Calculated properties

1. orthorhombic Tl<sub>2</sub>ErCl<sub>5</sub>(010) surface (Pnma): r2SCAN+rVV10 surface energy 0.3 J/m2
2. monoclinic Ca<sub>2</sub>MgCu<sub>2</sub>(101) surface (C2/c): r2SCAN surface energy 0.7 J/m2
3. cubic V<sub>6</sub>IrGa(211) surface (Pm-3): r2SCAN surface energy 2.9 J/m2
4. Sr2Mg12Pt7 (P-6), (12-30) surface: r2SCAN surface energy 1.0 J/m2
5. orthorhombic MnFe<sub>4</sub>(115) surface (Fmmm): r2SCAN surface energy 2.2 J/m2
6. monoclinic SrLaNiRuO<sub>6</sub>(11-3) surface (Pc): r2SCAN surface energy 1.4 J/m2
7. tetragonal Zr<sub>3</sub>Zn(001) surface (I4/mmm): PBEsol surface energy 1.8 J/m2
8. tetragonal Ti<sub>4</sub>NiAg(110) surface (P4/mmm), spin polarisation off: r2SCAN surface energy 2.1 J/m2